Simulation summary

| compound | symmetry | case | functional | density of states within about 0.2 eV of the Fermi level [states/eV per atom] |
|---|---|---|---|---|
| PaPt3 | P63/mmc | (0001) surface, 5.0 Å film | r2SCAN+SOC | 0.474 |
| PbSn(100) surface | Pmma, no. 51 | 9.5 Å thick layer | PBE+SOC | 0.549 |
| Zn | - | (10-10) film, about 12 Å thick | GGA-PBEsol | 0.279 |
| TaMoN₂(10-10) surface | P-3m1, no. 164 | 9.9 Å thick layer | r²SCAN | 0.366 |
| AuAg₂(0001) surface | P-3m1, no. 164 | 14.5 Å thick layer | r²SCAN | 0.280 |
| MoSi2-type Au2Al | I4/mmm | (001) surface, 4.4 Å film | GGA-PBE | 0.431 |
| WC-type TaC(11-20) surface | - | 6.1 Å thick layer | GGA-PBE | 0.501 |
| Au2AgSn | Cmcm | - | LDA | 0.300 |
| HfSeTe | Cm | sheet, 1 layer | LDA | 0.203 |
| tetragonal WSi₂(110) surface | I4/mmm, no. 139 | 6.8 Å thick layer | r2SCAN+SOC | 0.631 |
| rock-salt ZrN(001) surface | - | 20.5 Å thick layer | r²SCAN | 0.335 |
| hexagonal GaTe | P6₃/mmc, no. 194 | - | PBE+D3(BJ) | 0.017 |